DFT results

Compound	Space group	Case	Theory	Remark	Result
zinc-blende GaP	F-43m	Si on Ga's site next to Zn on Ga's site, charge 0, atom: P with 1 Si at 2.26 Å, 2 Ga at 2.38 Å and 1 Zn at 2.39 Å, 2.3 Å from the defect	HSE06 ΔSCF on r2SCAN geometries	such values missed their lab check, which had only other elements; one k-point can split like atoms by about 0.3 eV	P 2p XPS chemical shift relative to the defect-free host 0.12 eV
zircon-type hafnium orthosilicate	-	P-La pair (PSi–LaHf), charge 0, atom: P with 4 O at 1.53 to 1.55 Å, part of the defect	HSE06 ΔSCF on r2SCAN geometries	such values missed their lab check, which had only other elements	P 2p binding energy minus that of phosphorus substituting for silicon in charge state +1 -0.49 eV